Calculated properties

| formula | symmetry | system | method | remark | result | measured |
|---|---|---|---|---|---|---|
| AuGdO$_{3}$ | #57 | - | HSE06, on the structure from r2SCAN | - | HSE06 electronic dielectric constant 4.92 | - |
| Sc$_{3}$Gd$_{5}$O$_{12}$ | #14 | - | r2SCAN | without LO-TO splitting | highest phonon wavenumber at q = 0 (without LO–TO splitting) 663 cm⁻¹ | - |
| Sc2ZnB6 | R-3m | - | r2SCAN | - | mass per unit volume 4.16 g/cm3; formation energy ΔE$_{cp}$ relative to the most competing phases 126 meV/atom; atomisation energy per atom 5.67 eV/atom; Fermi-level density of states 0.27 per eV per atom | - |
| Cs$_{2}$Zn$_{2}$S$_{3}$O$_{12}$ | #198 | - | HSE06 | without LO-TO splitting | highest phonon wavenumber at q = 0 (without LO–TO splitting) 1234 cm⁻¹ | - |
| FeK$_{2}$GeO$_{4}$ | #20 | - | r2SCAN+U | - | net magnetization 0.00 μ_B/atom | - |
| AgBaP$_{3}$ | #166 | - | a search for other structures (LDA, from learned potentials' guesses) | - | energy of the lowest-lying other polymorph found by crystal structure prediction with respect to the given structure -143 meV/atom | - |
| Cu3AsS3 | R3c | temperature: 600, bands: hse06, carriers: electrons, doping: 19 | AMSET without the carriers' screening of phonons (r2SCAN's bands fitted to HSE06's, with spin-orbit coupling) | - | AMSET-predicted Seebeck coefficient α at 600 K for 10¹⁹ cm⁻³ electron doping -479 μV K⁻¹; maximum n-type power factor at 600 K (AMSET) 45.8 μW/(cm K²); AMSET power factor at 600 K and optimal electron doping along the most favourable axis 53.8 μW/(cm K²); thermoelectric power factor (PF) anisotropy ratio, best/worst axis, with electron doping optimised for the best axis (AMSET, T = 600 K) 1.3; maximum n-type thermoelectric figure of merit at 600 K for an assumed κ$_{L}$ 1.47 | - |
| BeCs$_{4}$Sb$_{2}$ | #166 | (0001) surface | r2SCAN+rVV10 | - | surface energy γ 0.17 J/m² | - |
| LiHoMgWN4 | Pc | - | r2SCAN | - | max. k_t² 38.0 %; maximum longitudinal piezoelectric coefficient d$_{33}$ 153.8 pC/N; largest e$_{33}$ over all crystal orientations 2.52 C/m2; highest e$_{31}$,f of a substrate-clamped film 3.82 C/m2; maximum piezoelectric voltage constant g$_{33}$ 282.7 mV m/N; highest thin-film figure of merit for energy harvesting (e31,f²/ε) 59.2 GPa | - |
| zincblende ZnO | - | temperature: 300, grain: 20 | HSE06 | - | HSE06 κ$_{ph}$(300 K) along the crystallographic c axis from the Peierls–Boltzmann equation 59.90 W/(m·K) | ZnO (P63mc): thermal conductivity = 54 W/(m K) (single crystal, along c, 300 K) |
| Y$_{2}$Ca$_{3}$Te$_{2}$SeS$_{2}$ | #160 | wavelength: 633, thickness: 10 | r2SCAN | - | solar absorptivity of a planar surface 67 %; daylight transmittance at a film thickness of 10 nm 72 %; hyperbolic bandwidth 0.28 eV; ΔR between polarizations at 633 nm 23 points | - |
| Sm3O3(PO4) | C2/m | temperature: 300 | Boltzmann equation in PET-OMat, on a structure that the potential relaxed and DFT didn't | - | coherence (tunnelling) conductivity normalised to total κ$_{L}$ at 300 K (BTE, MLIP force constants) 19.59 %; 4-phonon scattering normalised by total scattering for heat-transporting modes at 300 K (phonon Boltzmann equation, MLFF) 8.1 %; phonon mean free path at which the normalized cumulative κ$_{L}$ reaches 0.5 (BTE with an MLFF, T = 300 K) 41.5 nm; phonon thermal conductivity along a at 300 K from the BTE with MLIP force constants 2.72 W/(m·K); bb component of the lattice thermal conductivity tensor at 300 K (BTE with MLIP force constants) 1.70 W/(m·K); lattice thermal conductivity κ$_{L}$ in the c direction at 300 K from the phonon BTE with a machine learning interatomic potential 2.72 W/(m·K) | - |
| SnRhMn | #194 | (10$\bar{1}$3) surface | r2SCAN | - | work function φ 4.26 eV | - |
| CuS$_{2}$ | #58 | (001) surface | r2SCAN+rVV10 | - | work function φ 5.22 eV | - |
| Be$_{6}$SiO$_{8}$ | #31 | - | HSE06 | - | calculated direct band gap 8.62 eV | - |
| Y$_{4}$Lu$_{2}$Li$_{2}$N$_{7}$ | #160 | - | r2SCAN | the magnetic order is undecided | maximum magnetic moment on an individual atom 0.15 μB; magnetic polarization J 0.03 T; absolute spin polarisation at the Fermi level 45 %; ferromagnetic stabilization energy relative to the lowest competing magnetic order 1 meV per magnetic atom | - |